With WC, we obtain for the orthorhombic Nb-W compound NbW(010) surface [Cmmm, no. 65] (film 20.5 angstroms in thickness) a density of states within about 0.2 eV of the Fermi energy of 0.765 states/eV per atom. With PBEsol+D3(BJ), we obtain for the (110) surface of SrCaTe2 [P4/mmm] (12.9 Å film) an IP of 4.44 eV. With GGA-PBE, we obtain for a (001)-cut slab of KI (potassium iodide) (t ≈ 11 Å, outermost K atoms replaced with Cs) a mean nearest-neighbor separation of 3.598 Å, an out-of-plane distance between the outermost atoms of 7.744 Å and a nearest-neighbor distance between a substituted site and the rest of the film of 3.599 Å. As measured, BaFCl (P4/nmm) has a = 4.394 Å (PbFCl type) and a density of 4.51 g/cm³ (tetragonal, 291 K). Calculations on matlockite-type BaFCl [P4/nmm, no. 129] with GGA-PBE yield an a-axis lattice constant of 4.427 Å, a lattice parameter c of 7.320 Å, a density of 4.440 g/cm^3, a mean nearest-neighbor separation of 2.861 Å and a shortest interatomic distance of 2.672 Å. With SevenNet-l3i5+D3(BJ) (machine-learned potential), we obtain for a neutral indium antisite on the gallium site (InGa) in hexagonal ordered In$_{0.5}$Ga$_{0.5}$S [P$\bar{6}$m2, no. 187] (supercell size: 32 atoms, reference: pure elements) an E$_{form}$ of 0.14 eV. Calculations on a 2D sheet of monoclinic zirconium tantalum selenide (Zr$_{3}$TaSe$_{8}$) [P2/m, no. 10] (1 ML) with optB86b-vdW (remark: doubtful: it includes the strain energy of another functional's geometry) yield a ΔE$_{f}$ of -1.11 eV/atom. Calculations on the rhombohedral sodium niobium oxide(11$\bar{2}$0) surface [R3c, no. 161] (film 5.5 angstroms in thickness) with PBE0@PBE yield a conduction band minimum below the vacuum level of 1.48 eV. Calculations on a sheet of 3R-NbS2 [R3m] (5 layers) with rev-vdW-DF2 yield a work function of 6.34 eV. With GGA-PBEsol, we obtain for monoclinic titanium niobium tantalum oxide (TiNb$_{2}$TaO$_{8}$) [Pm, no. 6] a ΔE$_{f}$ of -2.80 eV/atom. With PET-MAD-S 1.6 (machine-learned potential), we obtain for Si substituting for Ga (next to 4 Sb) in In2Ga4P3Sb3 [Pmm2] (1 in 8) an energy of substitution of 0.87 eV. With PET-OMAD-S (machine-learned potential), we obtain for monoclinic InGaPAs [Pm, no. 6] a Voigt–Reuss–Hill shear modulus of 32.62 GPa, a VRH-averaged elastic modulus E of 83.60 GPa, an enthalpy of mixing ΔH$_{mix}$ from the Pmn21 end members In$_{2}$PAs and Ga$_{2}$PAs of 11.64 meV atom⁻¹, a polycrystalline Poisson's ratio ν (Hill average) of 0.281, a calculated Vickers hardness (empirical relation) of 4.926 GPa and a longitudinal sound velocity v$_{l}$ (polycrystalline) of 4.615 km s⁻¹. With MACE-MPA-0 (machine-learned potential), we obtain for Bi3AsAl4O12 [R3m] a bulk modulus B of 111 GPa.